Computed values

Task: estimate the SCAN+rVV10 result for an arsenic dopant on a sulfur site (site 5 of 6) in Zn₄S₃Te (Cm, monoclinic) (substitution level 1/12) (remark: doubtful: the moment doesn't fit the electron count, so bands are partly filled on this k-mesh).
Answer: total spin moment per cell 0.553 Bohr magnetons and highest spin moment of any atom 0.132 Bohr magnetons

Task: estimate the PBEsol+D3(BJ) result for Cl substituting for Se (site 2 of 4) in KAsSe2 (Cc) (1 in 16).
Answer: total spin moment per cell 1 Bohr magnetons and highest spin moment of any atom 0.165 Bohr magnetons

Task: estimate the LDA result for a neutral bromine vacancy (3-fold site) in Cs₂ThBr₅I (I4mm, tetragonal) (36 atoms/cell).
Answer: total spin moment per cell 1.003 Bohr magnetons and highest spin moment of any atom 0.352 Bohr magnetons

Q: What does r2SCAN give for a chlorine dopant on an oxygen site (site 3 of 5) in SrBiVO₅ (P1̄, triclinic) (substitution level 1/20)?
A: The total spin moment per cell is 1 Bohr magnetons and the highest spin moment of any atom is 0.161 Bohr magnetons.

Task: estimate the PBEsol result for Hf substituting for V (site 1 of 2) in CaZrV2O8 (I-4m2) (1 in 6) (remark: doubtful: the moment doesn't fit the electron count, so bands are partly filled on this k-mesh).
Answer: total spin moment per cell 0.863 Bohr magnetons and highest spin moment of any atom 0.098 Bohr magnetons

Task: estimate the PBEsol+SOC result for a copper dopant on a zinc site (3-fold site) in MgZn₂WO₆ (R3, rhombohedral) (substitution level 1/8).
Answer: total spin moment per cell 1.002 Bohr magnetons, highest spin moment of any atom 0.589 Bohr magnetons and largest orbital moment magnitude on any atom 0.326 Bohr magnetons

Task: estimate the PBEsol result for N substituting for O (2-fold site) in Ca3Ga2O6 (I4/mmm) (8.33% N) (remark: doubtful: the moment doesn't fit the electron count, so bands are partly filled on this k-mesh).
Answer: total spin moment per cell 0.875 Bohr magnetons and highest spin moment of any atom 0.535 Bohr magnetons

Q: What does LDA give for a ruthenium dopant on a cobalt site (site 6 of 8) in Co₄Ni₂Cu (P3m1, trigonal) (12.5% Ru doping) (remark: doubtful)?
A: The total spin moment per cell is 12.28 Bohr magnetons.

Q: What does PBEsol+SOC give for a neutral rhodium-on-gallium antisite defect in LiRh₄GaO₈ (F4̄3m, cubic) (56 atoms/cell)?
A: The total spin moment per cell is 2.003 Bohr magnetons, the highest spin moment of any atom is 1.441 Bohr magnetons and the largest orbital moment magnitude on any atom is 0.214 Bohr magnetons.

Task: estimate the r²SCAN+D3(BJ) result for a neutral interstitial copper atom in Al₅PAs₂Sb₂ (R3m, rhombohedral) (40 atoms/cell) (remark: doubtful: the moment doesn't fit the electron count, so bands are partly filled on this k-mesh).
Answer: total spin moment per cell 0.556 Bohr magnetons and highest spin moment of any atom 0.060 Bohr magnetons

Q: What does HLE17 give for Na3Ag3Mn3Te5S (P31m) (middle pair) (remark: not the ground state)?
A: The total spin moment per cell is 18 Bohr magnetons and the highest spin moment of any atom is 4.496 Bohr magnetons.

Task: estimate the r2SCAN result for an iridium dopant on a silicon site (site 1 of 2) in SiO₂ (Ibam, orthorhombic) (substitution level 1/12).
Answer: total spin moment per cell 1 Bohr magnetons and highest spin moment of any atom 0.473 Bohr magnetons

Task: estimate the HSE06 result for a zinc dopant on a copper site in a sheet of CuC₄N₂H₄Cl₂ (substitution level 1/4) (remark: doubtful: two programs disagree under PBEsol).
Answer: total spin moment per cell 3 Bohr magnetons and highest spin moment of any atom 0.698 Bohr magnetons

Task: estimate the MS1 result for a hydrogen dopant on an oxygen site (site 1 of 3) in theta-Al₂O₃ (2.78% H doping).
Answer: total spin moment per cell 1 Bohr magnetons and highest spin moment of any atom 0.189 Bohr magnetons

Task: estimate the HLE17 result for Fe substituting for Mo (site 4 of 4) in Mo2S3Te (Pmm2) (1 in 8) (remark: doubtful: the moment doesn't fit the electron count, so bands are partly filled on this k-mesh).
Answer: total spin moment per cell 2.292 Bohr magnetons and highest spin moment of any atom 2.831 Bohr magnetons

Task: estimate the PBEsol result for a strontium dopant on a calcium site (8-fold site) in Ca₄IrO₆ (R3̄c, rhombohedral) (substitution level 1/16).
Answer: total spin moment per cell 4 Bohr magnetons and highest spin moment of any atom 0.484 Bohr magnetons